Task: estimate the transition-state theory on rev-vdW-DF2//r2SCAN+rVV10 result for the reaction SiCl4(g) + H* → SiCl3* + HCl(g) (exchange with a surface group; the two bonds swap partners) at a surface Si atom that is rebonded to a step on H-covered Si(001)-2×1 with rebonded SB steps (4.73 nm² cell) (remark: not checked against measurements; a lower path may exist).
Answer: log10 of the rate constant of crossing the barrier in s⁻¹ (from the adsorbed state, 800 °C) 5.1 and log10 of the rate constant of crossing the barrier in s⁻¹ (from the adsorbed state, 1000 °C) 6.4